Compound  Space group  Functional  Remark  Result
RbRhO2  R-3m  SevenNet-0 (machine-learned potential)  -  elastic stiffness constant C44 27.79 GPa; ν_H 0.319; v_L (polycrystal) 4.829 km s⁻¹; shear sound speed (polycrystalline) 2.490 km s⁻¹; elastic Debye temperature θ_D 341.5 K
Ba2AuAl2  R-3m  MACE-MPA-0 (machine-learned potential)  -  elastic stiffness constant C44 0.34 GPa; ν_H 0.355
In7As2Sb5  R3m  MACE-MPA-0+D3(BJ) (machine-learned potential)  -  elastic stiffness constant C44 15.01 GPa; ν_H 0.335; empirical-model Hv 2.617 GPa; v_L (polycrystal) 3.527 km s⁻¹; shear sound speed (polycrystalline) 1.756 km s⁻¹; elastic Debye temperature θ_D 182.9 K
BeLi2SnS4  I-4  PET-OMat-S (machine-learned potential)  -  elastic stiffness constant C44 30.51 GPa; ν_H 0.289; v_L (polycrystal) 5.042 km s⁻¹; shear sound speed (polycrystalline) 2.745 km s⁻¹; elastic Debye temperature θ_D 335.7 K
Li2SnGeBr6  R3  MACE-MPA-0+D3(BJ) (machine-learned potential)  -  elastic stiffness constant C44 9.77 GPa; ν_H 0.316; v_L (polycrystal) 2.741 km s⁻¹; shear sound speed (polycrystalline) 1.422 km s⁻¹; elastic Debye temperature θ_D 157.0 K
Sc2InAlN4  P3m1  SevenNet-l3i5 (machine-learned potential)  -  elastic stiffness constant C44 49.95 GPa; ν_H 0.343; v_L (polycrystal) 6.900 km s⁻¹; shear sound speed (polycrystalline) 3.369 km s⁻¹; elastic Debye temperature θ_D 468.7 K
AgBaAs  P-6m2  PET-OMAD-S (machine-learned potential)  -  elastic stiffness constant C44 20.07 GPa; ν_H 0.270; v_L (polycrystal) 3.592 km s⁻¹; shear sound speed (polycrystalline) 2.018 km s⁻¹; elastic Debye temperature θ_D 222.6 K
CaRuCoAs2  I-4m2  MACE-MPA-0 (machine-learned potential)  doubtful: it relaxed to a cell whose proportions differ from the given one's by over 8%  elastic stiffness constant C44 16.65 GPa; ν_H 0.307; v_L (polycrystal) 3.987 km s⁻¹; shear sound speed (polycrystalline) 2.102 km s⁻¹; elastic Debye temperature θ_D 268.6 K
Bi2O2Te  Fmmm  r2SCAN  -  elastic stiffness constant C44 23.20 GPa; maximum phonon frequency at Γ (simulation cell) 440.3 cm-1; ν_H 0.309; v_L (polycrystal) 3.666 km s⁻¹; shear sound speed (polycrystalline) 1.929 km s⁻¹; elastic Debye temperature θ_D 235.0 K
RbKSc2S4  P-6m2  PET-OMAD-S (machine-learned potential)  -  elastic stiffness constant C44 30.79 GPa; ν_H 0.244; v_L (polycrystal) 5.484 km s⁻¹; shear sound speed (polycrystalline) 3.192 km s⁻¹; elastic Debye temperature θ_D 371.6 K
In2Al5As5Bi2  R3m  PET-MAD-S 1.6 (machine-learned potential)  -  elastic stiffness constant C44 23.12 GPa; ν_H 0.287; v_L (polycrystal) 4.306 km s⁻¹; shear sound speed (polycrystalline) 2.353 km s⁻¹; elastic Debye temperature θ_D 260.6 K
ordered GeS0.25Te0.75  R-3m  PET-OMAD-S (machine-learned potential)  -  elastic stiffness constant C44 53.47 GPa; ν_H 0.266; v_L (polycrystal) 3.973 km s⁻¹; shear sound speed (polycrystalline) 2.244 km s⁻¹; elastic Debye temperature θ_D 257.9 K